Within r2SCAN, Zr₆AgC₄ (#63) is found to have a formation energy of -0.78 eV/atom. Within r2SCAN, FeGa₄ (#229) is found to have a formation energy of -0.08 eV/atom. Within r2SCAN, SrBOF3 (P21/c) is found to have a formation energy of -3.55 eV/atom. Within r2SCAN, Pd₆AuZn₃ (#11) is found to have a formation energy of -0.43 eV/atom. La₂RuAg (#123) was studied in r2SCAN, where its formation energy equals -0.25 eV/atom. Within r2SCAN+U, La₃Mn₄CmO₁₂ (#6) is found to have a formation energy of -2.97 eV/atom. Within r2SCAN, Ca₃Zn₂Ge₂ (#12) is found to have a formation energy of -0.54 eV/atom. Within r2SCAN+rVV10, K2EuI4 (Pbam) is found to have a formation energy of -1.76 eV/atom.